Simulation summary

PBE+U run on CsCoFeF₆ in C2/c finished: formation energy = -2.72 eV per atom
r²SCAN run on ordered HfGa₀.₅Al₀.₅ in Cmmm (remark: doubtful: it includes the strain energy of another functional's geometry) finished: formation energy = -0.41 eV per atom
TPSS run on MoZr₂C₂N in P3m1 (remark: doubtful: it includes the strain energy of another functional's geometry) finished: formation energy = -0.86 eV per atom
r2SCAN+rVV10 run on BaSrZr2O6 in Amm2 (remark: doubtful: it includes the strain energy of another functional's geometry) finished: formation energy = -3.67 eV per atom